Calculated properties

* SrCaO2 (P4/mmm): r²SCAN0, of the electrons alone, at long wavelengths birefringence Δn 0.001, n 1.796
* trigonal Cd2MnTe3 (P3m1): PBEsol+U, on the structure from r²SCAN+rVV10, of the electrons alone, at long wavelengths birefringence Δn 0.007, n 2.838
* cubic calcium pyrotantalate (Ca2Ta2O7) (Fd-3m): HSE06, of the electrons alone, at long wavelengths birefringence Δn 0.000, n 2.030
* langasite-type Sr3Fe3TaSi2O14: HSE06, on the structure from r²SCAN+U, of the electrons alone, at long wavelengths birefringence Δn 0.078, n 1.869